Simulation summary

Si vacancy with N in place of C beside it near the interface of SiO2 on the polar faces of 4H-SiC, 3.2 Å into the 4H-SiC from interface 1, the Si face, (0001), of 4H-SiC against SiO2 | r²SCAN (remark: one site in one model; not checked against measurements) | passivation reaction energy (negative if exothermic) exchanging atoms with N2 molecules and graphite (Fermi level at mid-gap of 4H-SiC): -3.01 eV